{"formula": "Ba2BiInSe5", "sg": "Cmc21, no. 36", "case": "H at an interstitial site, in the growth that favours it most", "xc": "r2SCAN+rVV10 with HSE06 band edges", "formation energy (EF = Eg/2) [eV]": 1.35}
{"formula": "Y3PTe2", "sg": "C2/m", "case": "(10-1) surface, ending in Y over YPTe2", "xc": "r2SCAN+rVV10", "E_surf [J m⁻²]": 0.7}
{"formula": "IrSn2(110) surface", "sg": "Fm-3m, no. 225", "case": "top layer IrSn2, then IrSn2", "xc": "r2SCAN", "E_surf [J m⁻²]": 1.0}
{"formula": "BeSeO3·H2O", "sg": "P212121", "case": "interstitial Li", "xc": "r2SCAN with HSE06 band edges", "remark": "further charges may be stable", "no. of unpaired electrons for defect charge +1": 0.00, "no. of unpaired electrons for defect charge 0": 1}
{"formula": "CdZn4Se4S", "sg": "Imm2, no. 44", "case": "S monovacancy", "xc": "DD-RSH-CAM", "remark": "further charges may be stable", "transition level ε(+2/0) measured from the VBM [eV]": 1.31, "transition level ε(+2/0) measured down from the CBM [eV]": 1.59}
{"formula": "Sr2ScGaS5", "sg": "Cmc21, no. 36", "case": "Zr atom occupying a Sc lattice site", "xc": "r2SCAN with HSE06 band edges", "remark": "further charges may be stable", "zero-phonon transition energy for hole capture by the q = 0 defect [eV]": 2.27, "reorganization energy for hole capture by the q = 0 defect [eV]": 0.39, "mean phonon energy ħω for hole capture at q = 0 [meV]": 34, "HR factor S, lower limit (h⁺ capture, charge state 0)": 11.4, "classical nonradiative hole-trapping barrier (defect charge 0 before capture) [eV]": 2.31, "emission peak energy for radiative hole capture in charge state 0 [eV]": 1.89}
{"formula": "CuAlS2", "sg": "P-4m2, no. 115", "case": "S-on-Al antisite", "xc": "r2SCAN with HSE06 band edges", "no. of unpaired electrons for defect charge 0": 1, "no. of unpaired electrons for defect charge -1": 0.00, "no. of unpaired electrons for defect charge -2": 1, "no. of unpaired electrons for defect charge -3": 0.00}
{"formula": "Cu2O(112) surface", "sg": "I41/amd, no. 141", "case": "top layer Cu, then O", "xc": "r2SCAN", "E_surf [J m⁻²]": 0.5}
{"formula": "SrCaRu", "sg": "C2/m, no. 12", "xc": "r2SCAN+rVV10", "formation energy from the elements [eV per atom]": 0.1}
{"formula": "CaF2", "sg": "Pnma", "case": "interstitial F", "xc": "r2SCAN with HSE06 band edges", "no. of unpaired electrons for defect charge +1": 0.00, "no. of unpaired electrons for defect charge 0": 1, "no. of unpaired electrons for defect charge -1": 0.00}
{"formula": "NaLi3(NH2)4(112) surface", "sg": "I-4, no. 82", "case": "top layer NaLiH, then H, from the bulk band edges", "xc": "HSE06", "ionization energy [eV]": 4.9}
{"formula": "Cu3AsS4", "sg": "Pmn21, no. 31", "case": "As monovacancy", "xc": "r2SCAN with HSE06 band edges", "remark": "further charges may be stable", "transition level ε(+1/-1) measured from the VBM [eV]": 0.80, "transition level ε(+1/-1) measured down from the CBM [eV]": 0.14}
{"formula": "BiInTe2(0001) surface", "sg": "R-3m, no. 166", "case": "top layer half a plane of In, then Te", "xc": "r2SCAN+rVV10", "mean in-plane tensile surface stress [N/m]": 0.5}
{"formula": "Ge3As2Se6", "sg": "R-3m, no. 166", "case": "Se monovacancy, site 6c at 0 0 0.19, in the growth that favours it most", "xc": "r2SCAN+rVV10 with HSE06 band edges", "remark": "further charges may be stable", "formation energy (EF = Eg/2) [eV]": 0.39}
{"formula": "murdochite-type Ni6MnO8(100) surface", "sg": "Fm-3m, no. 225", "case": "top layer Ni2MnO4, then O and, on the other side, top layer O, then Ni4O2", "xc": "r2SCAN+U", "surface energy γ̄ (mean of top and bottom surfaces) [J m⁻²]": 1.18, "energy of filled surface states above the top of the valence band [eV]": 0.32, "energy of the lowest unoccupied surface state below the CBM [eV]": 0.63, "average isotropic surface stress (positive = tensile) [N/m]": 2.6}
{"formula": "Zn4Se3S", "sg": "P-43m", "case": "interstitial Se", "xc": "r2SCAN with HSE06 band edges", "no. of unpaired electrons for defect charge +2": 0.00, "no. of unpaired electrons for defect charge +1": 1, "no. of unpaired electrons for defect charge 0": 0.00}
{"formula": "alpha-GaN", "case": "Y atom occupying a Ga lattice site", "xc": "HSE06", "total spin moment for q = 0 [μ_B]": 0}
{"formula": "K4Na2Si6O15", "sg": "C2/c", "case": "Mg on Na's site", "xc": "HSE06", "remark": "further charges may be stable", "transition level ε(+1/0) measured from the VBM [eV]": 5.78, "transition level ε(+1/0) measured down from the CBM [eV]": 0.21}
{"formula": "Sr2SnGe(100) surface", "sg": "P21/m, no. 11", "case": "top layer Ge, then Sr", "xc": "r2SCAN", "E_vac − EF [eV]": 3.2}
{"formula": "Cd4TeSe3", "sg": "P-43m, no. 215", "case": "Te monovacancy", "xc": "HSE06", "transition level ε(+2/0) measured from the VBM [eV]": 0.98, "transition level ε(+2/0) measured down from the CBM [eV]": 0.44}
{"formula": "zinc-blende GaAs", "sg": "F-43m, no. 216", "case": "Cu atom occupying a Ga lattice site", "measured": "GaAs (F-43m): defect level above the valence band 0.44 eV (for Cu, deep acceptor), defect level above the valence band 0.44 eV (for Cu, second acceptor level, Cu2-, substitutional), defect level above the valence band 0.44 eV (for Cu, substitutional, double acceptor, second acceptor level (Cu2-)); GaAs (zincblende, F-43m): defect level above the valence band 0.14 eV (for Cu, acceptor)", "xc": "HSE06", "transition level ε(0/-1) measured from the VBM [eV]": 0.18, "transition level ε(0/-1) measured down from the CBM [eV]": 1.17, "transition level ε(-1/-2) measured from the VBM [eV]": 0.49, "transition level ε(-1/-2) measured down from the CBM [eV]": 0.86}
{"formula": "Ba3In2O6", "sg": "I4/mmm", "case": "N on O's site, site 8g at 0 0.5 0.08", "xc": "r2SCAN with HSE06 band edges", "zero-phonon transition energy for hole capture by the q = -1 defect [eV]": 1.94, "reorganization energy for hole capture by the q = -1 defect [eV]": 0.82, "mean phonon energy ħω for hole capture at q = -1 [meV]": 42, "HR factor S, lower limit (h⁺ capture, charge state -1)": 19.5, "classical nonradiative hole-trapping barrier (defect charge -1 before capture) [eV]": 0.38, "emission peak energy for radiative hole capture in charge state -1 [eV]": 1.12}
{"formula": "C2H5NaO6P2Zn", "sg": "P21/c", "case": "F on O's site, site 4e at 0.38 0.54 0.08, in equilibrium with the phases into which the crystal would decompose", "xc": "r2SCAN+rVV10 with HSE06 band edges", "E_form at the VBM (q = +1) [eV]": -2.74, "E_form at the VBM (q = -1) [eV]": 4.73}
{"formula": "Y3ScIn4", "sg": "P4/mmm", "case": "In migration by the interstitial mechanism, path: the easiest", "xc": "r2SCAN on a learned potential's paths", "migration energy barrier [eV]": 0.73}